Calculated properties

* near-interfacial oxygen vacancy in the HfO$_{2}$/Ge(001) system, 0.2 Å into the amorphous HfO2 from interface 2, the lower (001) face of Ge against HfO2, at a site bonded to 2 Ge + 1 Hf: r²SCAN (remark: one site in one model; one charge is only metastable; includes a wider rearrangement of the stack; a lower structure may be missing; the same calculation in HSE06 missed its lab check) +2/0 CTL with respect to the VBM of Ge -0.49 eV
* near-interfacial oxygen vacancy in the GeO$_{2}$/Ge(110) system, distance to interface 1 = 0.3 Å, in a-GeO$_{2}$, Ge coordination number 2: HISS (remark: one site in one model; one charge is only metastable; a charge may be bound only by the small cell; the same calculation in HSE06 missed its lab check) 0/-2 CTL with respect to the VBM of Ge 1.39 eV